p(2×1)-O/Mo(110) (0.5 ML, threefold hollow), surface Mo atom (bonded to O and 10 Mo, and to Br of the adsorbate; 1.0 Å below the adsorbate-free surface's top heavy atom; one of 3 alike) beside intact adsorbed HfBr4, coverage 0.89 per nm²
functional: RPBE ΔSCF on r2SCAN+rVV10 geometries
remark: its lab check passed, but had no case like this; partly dissociated, with a bond stretched by over 18%
Mo 3d5/2 binding energy (referenced to the Fermi level, calibrated to one measured line): 228.01 eV
binding energy offset of the molybdenum 3d5/2 photoemission peak from the substrate's own peak: 0.12 eV